DFT results

wurtsalt ZnZrN2
functional: r²SCAN
harmonic mean of the directional hole effective masses: 0.479 m0
VRH shear modulus G: 89.01 GPa
E_VRH: 231.5 GPa
elastic stiffness c11: 364.3 GPa
elastic stiffness c12: 137.1 GPa

zinc-blende CdS (F-43m), +2% uniaxial strain along [110]
functional: GGA-PBEsol
harmonic mean of the directional hole effective masses: 0.281 m0
strain energy: 1.519 meV per atom
longitudinal stress in uniaxial tension (+) or compression (−): 0.989 GPa
observed: unstrained CdS (wurtzite, zincblende): hole mass 0.8 m_e (300 K)